Calculated properties

The Ti-C pair (TiSi–CSi) in 4H-carborundum (space group P6_3mc) (most stable geometry for each charge state) was studied in r²SCAN (remark: not checked against measurements), where its min eig(Pij), elastic dipole tensor, q = -1, EF − E_VBM = 0 (positive for expansion) equals -8.7 eV, its second-largest principal value of the elastic dipole tensor Pij at q = -1 with the Fermi level at the valence band edge (positive sign for expansion) equals -5.2 eV and its maximum principal elastic dipole, charge -1, EF − E_VBM = 0 (positive for expansion) equals 0.5 eV. Within r2SCAN+rVV10 on rescaled r2SCAN geometries, H at an interstitial site (H_i) in hafnium diboride (space group P6/mmm) (most favorable position, H 1-fold coordinated by B, with respect to H in gaseous H2) (remark: not checked against measurements) is found to have a dissolution energy neglecting zero-point vibrations of 1.69 eV and an E_sol incl. r2SCAN ZPE of 1.82 eV. In-substituted Zn0.67Mg0.33O in the rocksalt structure (cation-site occupancy: 12.5% In, 6.25% compensating vacancies) (stress-free, Zn23Mg16In6O48 SQS supercell, one configuration) was studied in HSE06 on r2SCAN+rVV10 geometries (remark: this method missed its lab check), where its calculated band gap Eg (counting any defect levels) equals 3.12 eV. The reaction Zr* + F* + H2(g) → ZrH* + HF(g) at a top Zr atom (originally bonded to 6 F) on β-ZrF4(-111) (1.80 nm² cell) was studied in HSE06-D3(BJ)//r2SCAN+rVV10 (remark: not checked against measurements), where its reaction energy for uptake of the ligand equals 2.12 eV. Within harmonic transition-state theory on RPBE//rev-vdW-DF2, the reaction RhCl(CO)2* + Si* → Rh(CO)2* + SiCl* on the Rh(111) surface (remark: a ligand is bound by another atom than usual) is found to have a log10(k_rev/s⁻¹) at 300 °C, per site at unit coverages of 5.0. Within PBEsol on HSE06 geometries, the N-Ga pair (NO–GaZr) in monoclinic zirconium oxide (space group P2_1/c) (charge -1, spin 1/2, on the O site with 3 Zr at a mean 2.09 Å, about C1 symmetry, nucleus: Zr with 6 O at 2.05 to 2.30 Å and 1 N at 2.21 Å, 2.21 Å from the atom with the most spin) (remark: this charge is never the stable one) is found to have a quadrupolar coupling constant of ⁹¹Zr of -24.1 MHz and a site spin magnetisation (Voronoi-cell integration) of -0.007 electrons. The band of the Ir-H stretch of IrH bonded to 9 Ir (one mode per cell) at the reacting site before the step C5H5* + H* → CpH (earlier: CpH dissociates at a bond to H) on pristine Ir(111) slab (1.0 nm² supercell) was studied in r2SCAN+rVV10 (remark: not checked against measurements), where its absolute IR intensity A per cell (E-field perpendicular to the surface) equals 2.5 km/mol. Within transition-state theory on r2SCAN+rVV10, an individual Au adatom at the Al(111) B-step with triangular microfacets (remark: this method missed its lab check on barriers; only a scale, as the barrier is under 3 kT) is found to have an adatom jump rate per path on the terrace at 250 °C of 1.3e+11 s⁻¹ and an adatom jump rate per path on the terrace at 400 °C of 2.3e+11 s⁻¹. SiH2Cl2* → SiHCl2* + H* on Si-terminated C54-TiSi2(111) with preadsorbed CH3 at 10.3 nm⁻² (1.36 nm² surface supercell) was studied in rev-vdW-DF2 (remark: the layer has a lower arrangement that the search missed; the surface itself rearranges; counts from the reactant's rearranged layer; may include a further rebuilding of the surface; the barrier may be too low, as DFT didn't follow the whole path), where its Si-H bond length in the transition state (breaking bond) equals 2.57 angstrom, its magnitude of the imaginary frequency at the transition state in the rigid-slab approximation equals 46 1/cm, its net atomic Bader charges summed over the adsorbate in the transition state equals -0.99 e and its ZPVE correction to the forward barrier height equals -0.10 eV. Within r²SCAN, an extra Pt atom in OSG (SiCOH) in which one quarter of the bridges are CH2 (charge state q = 0, lowest-energy site per supercell, averaged over supercells) (remark: not checked against measurements; the glass is a bond-switching model) is found to have a solution energy relative to bulk Pt of 2.25 eV and a dissolution energy with respect to a free Pt atom of -3.41 eV. a vacant oxygen site near the boundary between amorphous SiO2 and the (-201) face of β-phase Ga2O3 (1.0 Å into the β-Ga2O3 from interface 1, at a site bonded to 3 Ga, Fermi level at the VBM of β-Ga2O3, against O2 molecules) was studied in r²SCAN (remark: one site in one model; not checked against measurements), where its defect formation energy in charge state +2 equals 1.33 eV, its defect formation energy in charge state +1 equals 3.01 eV and its defect formation energy in charge state 0 equals 4.42 eV. Within r2SCAN with half a core hole, an O atom (neighbours In at 2.07 Å (which has 5 O), In at 2.11 Å (7 O), In at 2.27 Å (7 O), In at 2.42 Å (6 O)) in amorphous ternary oxide containing indium and gallium in a mole ratio of 2 to 1 (undefected host, quenched structure no. 5, broadening width 1 eV, energies corrected to reproduce the experimental peak in ZnO) (remark: such values missed their lab check; a learned potential made the glass) is found to have a photon energy at which the O K-edge absorption cross section first reaches 0.25 Mb of 531.07 eV, an intensity-weighted mean energy of the O K-edge absorption (528–548 eV) of 538.71 eV, a X-ray absorption peak energy Ep (O K edge, 1st of 3 peaks) of 533.0 eV, an O K-edge absorption peak energy (2nd of 3 peaks) of 539.2 eV and a photon energy at the 3rd of 3 O K-edge absorption maxima of 544.3 eV. Within r²SCAN, a Zn atom (bonded to 5 O; 3.60 Å from the defect) at an O vacancy with one H 3.4 Å away (charge -1; as H on metal; the missing O was bonded to 3 In and 1 Ga; the metals nearest to the vacant site are Ga at 1.5 Å, Zn at 1.9 Å, Ga at 2.2 Å, Zn at 3.2 Å and Ga at 3.3 Å) in am-InGaZnO4 (remark: such values missed their lab check; a learned potential made the glass; metals trap two of the electrons, and in HSE06 such forms are almost never as stable as charge +1) is found to have a ⁶⁷Zn C_Q of 17.7 MHz and an asymmetry parameter of the nuclear quadrupole interaction of 0.31. Diffusion of interstitial K in ZB gallium(III) arsenide (path: the lowest for long-range travel, charge +1) was studied in r²SCAN (remark: this method missed its lab check), where its migration barrier at a hydrostatic volumetric strain of -1.5% equals 1.355 eV, its migration barrier at a hydrostatic volumetric strain of +1.5% equals 1.313 eV, its migration energy at -2% biaxial strain in the (001) plane for the most favorable orientation equals 1.290 eV, its diffusion barrier for the most favourable orientation under uniaxial [110] loading, strain -1% equals 1.280 eV and its diffusion barrier for the most favourable orientation under uniaxial [110] loading, strain +1% equals 1.237 eV. Within r2SCAN on r2SCAN+rVV10 geometries, a surface W atom (bonded to 10 W, and to Si of the adsorbate; level with the adsorbate-free surface's top heavy atom) beside reacted SiH2 (split into Si (on W) and 2 × H (on W)) on bare W(110) (coverage 0.88 per nm²) (remark: other products may be lower) is found to have an initial-state Bader charge of W (no core hole) of -0.09 e and an atoms-in-molecules (AIM) charge on W with the core vacancy present and its charge counted of -0.75 e. Within GGA-PBEsol, vacancy-compensated In-doped Pca2₁ HfO2, In on 6.25% of cation sites and vacancies on 1.56% of O sites ((111) thin film, in-plane biaxial strain +2%, one Hf30In2O63 quasirandom supercell, homogeneous ferroelectric switching along the polar/spacer layer-exchange path) (remark: not checked against measurements; another path to the same state is lower) is found to have a barrier height for polarization switching of 66.1 meV per formula unit. Within r2SCAN ΔSCF, a Ga atom (with a share of the trapped electrons; neighbours O at 1.85, 1.92 and 2.00 Å; nearest metal Ga at 2.46 Å; 3.93 Å from the defect) at interstitial H (charge -1; as a hydroxyl; nearest metals In at 2.5 Å, In at 2.5 Å, Ga at 2.5 Å, Ga at 2.6 Å and In at 2.6 Å) in amorphous ternary oxide containing indium and gallium in a mole ratio of 1 to 2 (remark: not checked against measurements; a learned potential made the glass; metals trap two of the electrons, and in HSE06 such forms are almost never as stable as charge +1; without the cell's charged background, about 0.2 eV higher per unit of positive charge) is found to have a ΔEB(Ga 2p) with respect to the pristine-film Ga average of -0.57 eV. Within r2SCAN with semicore states, a Ga atom (bonded to 5 O at 1.87 to 1.99 Å) in am-Ga2O3 (quenched sample no. 5, free of defects) (remark: such values missed their lab check; a learned potential made the glass) is found to have a ⁷¹Ga quadrupolar coupling constant C_Q of -8.2 MHz. Within HSE06 ΔSCF on r2SCAN+rVV10 geometries, a surface F atom (bonded to Hf of the adsorbate; accepting 2 H bonds from N; 0.7 Å above the adsorbate-free surface's top heavy atom) beside reacted HfCp2Me2 (split into C11H13FHf (with F from the slab, with no bond to the surface) and CH3 (on Si)) on β-Si3N4 (0001) covered by 6.0 F and 6.0 NH per square nanometre (coverage 0.67 × 10¹⁴ cm⁻²) (remark: its lab check passed, but had no case like this; other products may be lower) is found to have an EB(F 1s) (adsorbate-free surface E_vac = 0, calibrated to one experimental line) of 689.66 eV. an intermediate in the gas-phase ligand metathesis WH(O)2Cl + BH3 → WH2(O)2 + BH2Cl (singlet, whose only reacting bonds are the old W-Cl and the new W-H, off the path) was studied in ωB97X-D3(BJ), where its W–Cl distance (bond broken in the reaction) equals 2.29 angstrom, its Mayer bond order of the reaction's scissile W–Cl bond equals 1.06, its B–H distance (bond broken in the reaction) equals 3.16 angstrom, its Mayer bond order of the reaction's scissile B–H bond equals 0.00, its W–H distance (bond formed in the reaction) equals 1.69 angstrom and its bond order (Mayer) of the W–H bond formed on going from reactants to products equals 0.94. Within r²SCAN, Pt migration by the interstitial mechanism in MoP (space group P-6m2) (remark: not checked against measurements) is found to have a migration energy in the (001) plane of 1.97 eV, a 3D migration barrier of 2.01 eV and a solution energy at the highest saddle point, relative to bulk Pt of 7.49 eV. Within r2SCAN+rVV10, polar orthorhombic (Pca21) Hf0.75Zr0.25O2 with Mg on 6.25% of the cation sites and compensating vacancies on 3.12% of the O sites (stress-free, one quasi-random Hf23Zr7Mg2O62 cell, uniform polarization reversal with oxygen crossing the cation planes, through Pbcm) (remark: this method missed its lab check; real films switch at far lower fields) is found to have an Ec,int from the path's maximum slope, forward direction of 21.4 MV/cm and a backward intrinsic coercive field (maximum-slope estimate from the switching path) of 15.7 MV/cm. Within rev-vdW-DF2, the reaction SiCH3* → CH3* + Si* on Si-terminated TaSi2(10-12) precovered with 11.8 Si per nm² (1.53 nm² surface supercell) (remark: this method missed its lab check on clean surfaces' barriers; the barrier may be too high, as the path starts above the reactants' lowest state) is found to have an ETS(covered) − ETS(clean), both relative to the gas phase of 0.54 eV. Within r2SCAN+rVV10, wurtzite AlN with Be on 12.5% of the cation sites and Zr on 12.5% of the cation sites (stress-free, one quasi-random Al36Be6Zr6N48 cell, uniform polarization reversal through the layered hexagonal structure) is found to have a mean anion–cation relative displacement of 1.082 angstrom and an effective charge per anion over the polarization reversal path of -2.95 e.